Calculated properties

one Cu atom on free-standing monolayer 1H-MoTe2 with two Te vacancies, one in each face and as close as they can be, where it lands, in a periodic sheet of 61 atoms
functional: r2SCAN+rVV10
HOMO level, with the atom-side vacuum level as zero: -4.59 eV
absolute LUMO level on the vacuum scale, atom side: -4.00 eV

one Sn atom on a substrate-free 1T-PtSe2 single layer with an isolated Se vacancy in the upper atomic plane of Se, where the adatom comes to rest from above, 2D periodic sheet model with 47 atoms
functional: HSE06+rVV10 on r2SCAN+rVV10 geometries
HOMO level, with the atom-side vacuum level as zero: -5.76 eV
absolute LUMO level on the vacuum scale, atom side: -4.92 eV